{"formula": "clean TiSi2(001) with the C54 structure", "case": "reaction Hf(NMe2)4 → Hf(NMe2)3* + NMe2* (Hf(NMe2)4 = tetrakis(dimethylamido)hafnium) at a full inhibitor layer of aniline (bound by aniline → C6H6N* + H*; 4.5 per nm²), surface cell area 1.57 nm²", "xc": "rev-vdW-DF2//r²SCAN+rVV10", "remark": "not checked against measurements; from a constrained structure, not a true saddle; other bonds change too; the slab has a lower form", "energy of the transition state with respect to the separated reactants [eV]": 4.38, "E_a from the adsorbed state [eV]": 4.91, "change in transition-state energy due to the inhibitor (inhibited − uninhibited, most favorable site on each) [eV]": 6.99}
{"formula": "polar orthorhombic (Pca21) HfO2 with Y on 6.25% of the cation sites and Nb on 6.25% of the cation sites", "case": "zero pressure, single Hf28Y2Nb2O64 SQS realization, uniform (no nucleation or domain walls) switching through the tetragonal phase", "xc": "HSE06 on r²SCAN+rVV10 geometries", "calculated E_gap (at the transition state) [eV]": 4.8}
{"formula": "δ-Ni2Si(100) slab in which one Ni atom 0.7 Å below the Ni-terminated surface is replaced by F", "case": "lattice constants ordered b < a < c, fluorine displaced from the site upon relaxation", "xc": "r²SCAN+rVV10 on rescaled rev-vdW-DF2 geometries", "remark": "the same calculation in rev-vdW-DF2 missed its lab check on pure metals", "segregation energy relative to the equivalent site 3.8 Å below the surface (negative if this site is favored) [eV]": -3.17}
{"formula": "PtF5", "sg": "P21/c", "xc": "RPBE//rev-vdW-DF2", "remark": "open d shells are described poorly without a U; only collinear orders in a small cell were searched", "net moment m per formula unit [Bohr magnetons]": 1, "maximum local magnetic moment [Bohr magnetons]": 0.43}
{"formula": "monoclinic Ga2O3", "case": "Cr_Ga center, Wyckoff letter i, multiplicity 4, bonded to 6 O, mean bond length 2.00 Å", "xc": "DD-RSH-CAM", "remark": "a charge may not be stable; this method missed its lab check on levels", "PL FWHM (300 K, electron capture, initial charge +1) [eV]": 0.78}
{"formula": "gas-phase reaction W(O)HF3 → WOF2 + HF", "xc": "ωB97M(2)//PBE0-D3(BJ)", "remark": "not checked against measurements", "reaction enthalpy at 298 K [kJ mol⁻¹]": 186.5}
{"formula": "model native oxide of Cu: Cu2O(100), bridging OH coverage 5.6 per nm²", "case": "reaction O-[C4H12NSi]* + Hf(NMe2)4 → O-Hf(NMe2)3* + [C4H12NSi]NMe2 (Hf(NMe2)4 = tetrakis(dimethylamido)hafnium) at a full inhibitor layer of bis(dimethylamino)dimethylsilane (bound by SiMe2(NMe2)2 + H* → SiC4H12N* + C2H7N; 1.4 per nm²), surface cell area 1.43 nm²", "xc": "r²SCAN+rVV10", "remark": "not checked against measurements; a higher saddle may lie on the way; an unconfirmed saddle; other bonds change too", "energy of the transition state with respect to the separated reactants [eV]": 0.57, "E_a from the adsorbed state [eV]": 1.60}
{"formula": "chlorine occupying an interior nitrogen site in suspended monolayer MoSi2N4", "xc": "r²SCAN+rVV10", "most stable charge state for E_F at midgap [e]": 0.00}
{"formula": "H_i defect in amorphous In-Ga oxide, cation ratio In:Ga = 1:2", "case": "E_F = E_CBM, μ = ½E(H2)", "xc": "HISS", "remark": "a learned potential made the glass; not checked against measurements", "standard deviation of the formation energy over sites, charge state +1 [eV]": 0.33, "site-to-site spread (1σ) in the formation energy of the -1 state with only the hydride counted for the -1 state [eV]": 0.31}
{"formula": "interstitial oxygen impurity at the asymmetric Σ75 (3 -4 0)/(2 -11 10) grain boundary with 52.2° misorientation in RuAl (CsCl structure)", "case": "site ranked 115 of 127 by stability with a machine-learned interatomic potential (1 = most stable), 0.75 solute atoms/nm²", "xc": "r²SCAN", "remark": "not checked against measurements", "segregation energy relative to the most stable site in bulk RuAl (negative if bound) [eV]": 0.47}
{"formula": "Ce-alloyed polar Pca2₁ HfO2 with Ce on 25% of cation sites", "case": "zero pressure, single Hf24Ce8O64 SQS realization, uniform (no nucleation or domain walls) switching through the tetragonal phase", "xc": "HSE06 on r²SCAN+rVV10 geometries", "remark": "not checked against measurements; the tetragonal structure is distorted", "switching barrier E_b [meV per formula unit]": 25.4}
{"formula": "TaN(10-11) surface reaction Ta(NH)F4* → TaNF4* + H* (ε phase, N-terminated slab)", "xc": "harmonic transition-state theory on optB88-vdW//rev-vdW-DF2", "remark": "the same calculation in rev-vdW-DF2 missed its lab check on barriers", "decadic logarithm of the forward rate coefficient in s⁻¹ at 200 °C": 4.8, "decadic logarithm of the forward rate coefficient in s⁻¹ at 300 °C": 6.4, "decadic logarithm of the forward rate coefficient in s⁻¹ at 400 °C": 7.5, "log10 of the reverse rate constant in s⁻¹ at 300 °C, per site at unit coverages": -3.1}
{"formula": "C dangling bond back-bonded to three Si atoms near the interface of SiO2 on the polar faces of 4H-SiC (model 3)", "case": "0.8 Å into the 4H-SiC from interface 2, the C face, (000-1), of 4H-SiC against SiO2, total charge 0, reaction: C-H → bare C + H in a nearby bond", "xc": "HISS", "remark": "one path at one site in one model; the bonds that change differ from those named; the same calculation in HSE06 missed its lab check", "E_a (forward) [eV]": 3.95, "reverse activation energy [eV]": 0.47, "energy change of the reaction (products minus reactants) [eV]": 3.48}
{"formula": "amorphous MoO3 with 4.1 OH per nm² (a model of molybdenum's native oxide)", "case": "reaction O-H* + MoO2Cl2 → O-MoO2Cl* + HCl at a full inhibitor layer of 3-hexyne (bound by hexyne + H* → C6H11*; 2.7 per nm²), less one molecule per cell,, 1.46 nm² cell, gas at 10 Pa", "xc": "transition-state theory on optB88-vdW//r²SCAN+rVV10", "remark": "not checked against measurements; from a constrained structure, not a true saddle; one patch of a glass that a learned potential made; the products lie above the transition state; with estimated vibrations", "log10 of the net rate per site in s⁻¹ at 250 °C, ignoring competing reactions": -0.5, "log10 of the net rate per site in s⁻¹ at 400 °C, ignoring competing reactions": -0.6, "log10 of the net rate per site in s⁻¹ at 550 °C, ignoring competing reactions": -0.6}
{"formula": "gas-phase reaction Hf(N(CH3)2)3Cp + cyclo[OSiH2OSiH2] → Hf(OSiH2OSiH2N(CH3)2)(N(CH3)2)2Cp", "case": "second reactant: a molecular model of a siloxane ring of two Si; surface modeled: silica", "xc": "ωB97X-D3(BJ)", "Hf Hirshfeld charge (product) [e]": 0.66, "reaction-centre Si charge in the product by Hirshfeld partitioning [e]": 0.42}
{"formula": "coherent rutile TiO2/SiO2 multilayer with periodic (001) stacking", "case": "alternating 3 and 3 cation planes, zero stress, space group Amm2, ideal rutile axes with a ≤ b", "xc": "PBEsol", "remark": "the same calculation in r2SCAN+rVV10 missed its lab check; the cell is polar, so this may be a frozen ferroelectric's response; undoped rutile TiO2 comes out much too soft", "ω_soft (E ∥ a) [cm^-1]": 138, "wavenumber of the soft transverse optical phonon polarised along b [cm^-1]": 138, "frequency of the c-polarised soft phonon [cm^-1]": 321, "relative weight of the soft mode in the phonon part of the permittivity (E ∥ a)": 0.28, "fractional soft-mode contribution to ε_ion along b": 0.28, "Δε_soft/ε_ion along c": 0.19}
{"formula": "Ni_5 cluster on the clean m-HfO2(-111) surface", "case": "no chemical reaction with the support", "xc": "PBEsol", "remark": "the same calculation in r2SCAN+rVV10 missed its lab check", "energy of the heaped or upright form less the flat-lying form [eV]": -0.81}
{"formula": "gas-phase reaction HfMe2 → HfMe + Me", "xc": "r²SCAN-D4//PBE0-D3(BJ)", "remark": "not checked against measurements; spin-orbit coupling is treated only roughly", "bond dissociation enthalpy (BDE) at 298 K [kJ mol⁻¹]": 296.9}
{"formula": "conversion of surface-bound CH to surface C and surface H on iridium (111) already carrying 7.8 CH per square nanometre", "case": "supercell area of 1.03 nm²", "xc": "harmonic transition-state theory on r²SCAN+rVV10//rev-vdW-DF2", "remark": "the same calculation in rev-vdW-DF2 missed its lab check on clean surfaces' barriers", "decadic logarithm of the forward rate coefficient in s⁻¹ at 200 °C": 1.1, "decadic logarithm of the forward rate coefficient in s⁻¹ at 300 °C": 3.2, "decadic logarithm of the forward rate coefficient in s⁻¹ at 400 °C": 4.8, "log10 of the reverse rate constant in s⁻¹ at 300 °C, per site at unit coverages": 9.0}
{"formula": "Si3N4/Si(111)", "case": "N atom (bonded to 3 Si at 1.67 to 1.74 Å; 4.0 Å into the amorphous Si3N4 from the interface) in a stack", "xc": "PBEsol ΔSCF on HSE06 geometries", "remark": "atoms' shifts narrowly missed their lab check; one small model of the interface", "N 1s chemical shift from the average binding energy in the bulk-like region of the amorphous Si3N4 [eV]": -0.41, "ΔE_B(N 1s, initial state) relative to the amorphous Si3N4 interior mean [eV]": -0.48, "final-state term of ΔE_B(N 1s) relative to the mean line inside the a-Si3N4 [eV]": 0.07}
{"formula": "cleavage of the Si–F bond in the Si(SiH3)3–F cluster model of halogen-etched silicon by OH⁻ in aqueous solution", "case": "2 additional explicit H₂O, etchant at 1 mol L⁻¹, associative reaction path", "xc": "ωB97M-V/SMD//B3LYP-D4", "remark": "this method missed its lab check; no saddle was found, so a constrained structure stands in for it", "E_el(TS1) − E_el(separated reactants) for Si–O bond formation with H transfer [kJ mol⁻¹]": -23.2}
{"formula": "GaH⁻ formation through loss of neutral NH3 in DEA to gaseous GaH(NH3)", "xc": "r²SCAN-D4//ωB97X-D3(BJ)", "remark": "not checked against measurements", "thermodynamic threshold (T = 0 K) [eV]": 0.16}
{"formula": "isolated system of one neutral tin atom and one neutral gold atom", "case": "lowest state found, positive when the dipole vector (− to +) points toward Au", "xc": "scalar-relativistic r²SCAN", "dipole moment with the atoms 0.9 Å apart [D]": -1.35, "dipole moment with the atoms 1 Å apart [D]": -0.80, "dipole moment with the atoms 1.1 Å apart [D]": -0.20, "dipole moment with the atoms 1.2 Å apart [D]": -1.29, "dipole moment with the atoms 1.3 Å apart [D]": -0.96, "dipole moment with the atoms 1.4 Å apart [D]": -0.72}
{"formula": "I2 La1", "sg": "No. 139", "case": "r²SCAN geometry", "xc": "r²SCAN + SOC", "remark": "without dispersion, so weakly bound layers or chains may lie too far apart", "areal ballistic conductance for transport normal to the (001) plane [×10¹⁵ S/m²]": 0.0336, "areal ballistic conductance for transport normal to the (100) plane [×10¹⁵ S/m²]": 0.214, "areal ballistic conductance for transport normal to the (110) plane [×10¹⁵ S/m²]": 0.239, "areal ballistic conductance for transport normal to the (101) plane [×10¹⁵ S/m²]": 0.207, "areal ballistic conductance for transport normal to the (111) plane [×10¹⁵ S/m²]": 0.234}